Within PBEsol, the (0001) surface of Au6GeBi2 [P-3m1] (5.8 Å film) is found to have a work function φ of 4.88 eV. The (100) surface of VRuNiGa [I-4m2] (5.7 Å film) was studied in HSE06, where its work function φ equals 4.55 eV.